Simulation summary

BiYbCl<sub>6</sub> (C2) was studied in r2SCAN+rVV10, where its mean Bader basin volume (Yb) equals 13.8 Å³, its mean Bader basin volume (Bi) equals 20.1 Å³ and its mean Bader basin volume (Cl) equals 33.3 Å³.
RbTl2NbO4 (Pmn21) was studied in r2SCAN+rVV10, where its mean Bader basin volume (Rb) equals 25.5 Å³, its mean Bader basin volume (Tl) equals 33.3 Å³, its mean Bader basin volume (Nb) equals 11.9 Å³ and its mean Bader basin volume (O) equals 17.7 Å³.
Within r2SCAN, GaInLa (P3m1) is found to have a mean Bader basin volume (La) of 25.3 Å³, a mean Bader basin volume (In) of 29.6 Å³ and a mean Bader basin volume (Ga) of 25.9 Å³.
C<sub>15</sub>H<sub>18</sub>N<sub>4</sub>O<sub>2</sub> (P-1) was studied in r2SCAN+rVV10, where its mean Bader basin volume (C) equals 9.9 Å³, its mean Bader basin volume (H) equals 5.5 Å³, its mean Bader basin volume (O) equals 17.4 Å³ and its mean Bader basin volume (N) equals 13.6 Å³.
In<sub>2</sub>SrSe<sub>4</sub> (I422) was studied in r2SCAN+rVV10, where its mean Bader basin volume (Sr) equals 20.4 Å³, its mean Bader basin volume (In) equals 18.8 Å³ and its mean Bader basin volume (Se) equals 35.3 Å³.
Within r2SCAN, K2RaAm2O7 (I4/mmm) is found to have a mean Bader basin volume (K) of 20.5 Å³, a mean Bader basin volume (Ra) of 25.4 Å³, a mean Bader basin volume (Am) of 14.4 Å³ and a mean Bader basin volume (O) of 15.7 Å³.
Ti11Ni4Ga9 (Cmmm) was studied in r2SCAN, where its mean Bader basin volume (Ti) equals 11.3 Å³, its mean Bader basin volume (Ni) equals 15.8 Å³ and its mean Bader basin volume (Ga) equals 18.7 Å³.
Al<sub>3</sub>CoLu<sub>2</sub> (P6<sub>3</sub>/mmc) was studied in r2SCAN, where its mean Bader basin volume (Lu) equals 15.8 Å³, its mean Bader basin volume (Co) equals 22.2 Å³ and its mean Bader basin volume (Al) equals 17.5 Å³.
Cu3CrF8 (C2) was studied in r2SCAN+U, where its mean Bader basin volume (Cu) equals 10.9 Å³, its mean Bader basin volume (Cr) equals 7.4 Å³ and its mean Bader basin volume (F) equals 14.3 Å³.
Within r2SCAN, RhAg<sub>6</sub>F<sub>12</sub> (R-3) is found to have a mean Bader basin volume (Ag) of 17.5 Å³, a mean Bader basin volume (Rh) of 11.5 Å³ and a mean Bader basin volume (F) of 13.3 Å³.
HgPtCs<sub>2</sub> (P-3m1) was studied in r2SCAN, where its mean Bader basin volume (Cs) equals 42.6 Å³, its mean Bader basin volume (Pt) equals 38.0 Å³ and its mean Bader basin volume (Hg) equals 40.5 Å³.
PbAmF7 (P21) was studied in r2SCAN, where its mean Bader basin volume (Pb) equals 13.3 Å³, its mean Bader basin volume (Am) equals 16.8 Å³ and its mean Bader basin volume (F) equals 16.0 Å³.
ordered Sr<sub>0.75</sub>Ca<sub>0.25</sub> (Pmmm) was studied in r2SCAN, where its mean Bader basin volume (Sr) equals 46.2 Å³ and its mean Bader basin volume (Ca) equals 73.4 Å³.
Within r2SCAN+rVV10, NiZnTe (R3m) is found to have a mean Bader basin volume (Zn) of 12.5 Å³, a mean Bader basin volume (Ni) of 12.3 Å³ and a mean Bader basin volume (Te) of 33.0 Å³.
Within r2SCAN, In<sub>2</sub>Ni<sub>4</sub>LaCa<sub>2</sub> (C2/m) is found to have a mean Bader basin volume (Ca) of 14.3 Å³, a mean Bader basin volume (La) of 24.2 Å³, a mean Bader basin volume (Ni) of 20.0 Å³ and a mean Bader basin volume (In) of 25.7 Å³.
RuYCa<sub>2</sub>O<sub>6</sub> (P2<sub>1</sub>/c) was studied in r2SCAN, where its mean Bader basin volume (Ca) equals 11.8 Å³, its mean Bader basin volume (Y) equals 12.0 Å³, its mean Bader basin volume (Ru) equals 9.8 Å³ and its mean Bader basin volume (O) equals 13.6 Å³.
Within r2SCAN+rVV10, AuRb<sub>3</sub>ClF (P2<sub>1</sub>/m) is found to have a mean Bader basin volume (Rb) of 27.8 Å³, a mean Bader basin volume (Au) of 49.5 Å³, a mean Bader basin volume (Cl) of 39.5 Å³ and a mean Bader basin volume (F) of 18.7 Å³.
Within r2SCAN+rVV10, titanium ditelluride (P6<sub>3</sub>mc) is found to have a mean Bader basin volume (Ti) of 10.9 Å³ and a mean Bader basin volume (Te) of 36.3 Å³.
Within r2SCAN+rVV10, Mg(BF4)2 (C2/m) is found to have a mean Bader basin volume (Mg) of 4.8 Å³, a mean Bader basin volume (B) of 1.0 Å³ and a mean Bader basin volume (F) of 14.4 Å³.
Tl4SeCl2 (I-42d) was studied in r2SCAN+rVV10, where its mean Bader basin volume (Tl) equals 29.9 Å³, its mean Bader basin volume (Se) equals 33.5 Å³ and its mean Bader basin volume (Cl) equals 28.6 Å³.
Within r2SCAN+rVV10, Pb<sub>2</sub>Cs<sub>3</sub>I<sub>3</sub>Cl<sub>4</sub> (Immm) is found to have a mean Bader basin volume (Cs) of 43.1 Å³, a mean Bader basin volume (Pb) of 24.3 Å³, a mean Bader basin volume (I) of 53.5 Å³ and a mean Bader basin volume (Cl) of 38.8 Å³.
Within r2SCAN+U+rVV10, Cu5CdBr12 (C2/m) is found to have a mean Bader basin volume (Cu) of 12.2 Å³, a mean Bader basin volume (Cd) of 16.7 Å³ and a mean Bader basin volume (Br) of 31.8 Å³.
Within r2SCAN, RuCoMg<sub>2</sub>As<sub>2</sub> (Ibam) is found to have a mean Bader basin volume (Mg) of 6.2 Å³, a mean Bader basin volume (Co) of 13.3 Å³, a mean Bader basin volume (Ru) of 18.9 Å³ and a mean Bader basin volume (As) of 26.2 Å³.
Within r2SCAN, CuCoZr<sub>2</sub>Ge<sub>2</sub> (P3m1) is found to have a mean Bader basin volume (Zr) of 14.0 Å³, a mean Bader basin volume (Co) of 14.9 Å³, a mean Bader basin volume (Cu) of 14.7 Å³ and a mean Bader basin volume (Ge) of 19.3 Å³.